First-principles data

SrZn2AlSi [I4mm] was studied in PBEsol, where its bulk modulus equals 66 GPa.